At the r2SCAN+U level, Ba2CoO5 (space group Cmcm, no. 63) shows a density of 5.73 g/cm^3, a ΔE vs. competing phases of 25 meV atom⁻¹ and a DOS at EF of 0.38 per eV per atom.

According to DFT (PBE), Au2Sr3As2 (space group Immm, no. 71) (spin-restricted) has a density of 6.88 g/cm^3, a cohesive energy Ec of 3.33 eV per atom and a DOS at EF of 0.22 per eV per atom.

At the DFT (r2SCAN) level, Rh9Ca2B6 (space group P6/mmm, no. 191) shows a density of 7.74 g/cm^3, a ΔE vs. competing phases of 2 meV atom⁻¹, a cohesive energy Ec of 5.90 eV per atom and a DOS at EF of 0.22 per eV per atom.

At the DFT (r2SCAN) level, Gd2B4C (space group Immm, no. 71) shows a density of 7.34 g/cm^3, a ΔE vs. competing phases of 9 meV atom⁻¹, a cohesive energy Ec of 6.35 eV per atom and a DOS at EF of 0.21 per eV per atom.

According to DFT (PBE), AlRh4Mn2Si (space group P4/mmm, no. 123) has a density of 8.83 g/cm^3, a ΔE vs. competing phases of -23 meV atom⁻¹, a cohesive energy Ec of 5.48 eV per atom and a DOS at EF of 0.18 per eV per atom.

According to r2SCAN+U+rVV10, Co3O4 (space group C2/m, no. 12) has a density of 5.11 g/cm^3. In experiments on Co3O4 (phase not stated), the density is 6.11 g/cm³ (cubic crystals).

According to DFT (r2SCAN), LuAu3Cl6 (space group R-3) has a density of 6.17 g/cm^3 and a cohesive energy Ec of 3.42 eV per atom.

According to DFT (r2SCAN), Rb3Sc2CrO6 (space group R-3m) has a density of 4.86 g/cm^3, a ΔE vs. competing phases of 27 meV atom⁻¹ and a cohesive energy Ec of 5.19 eV per atom.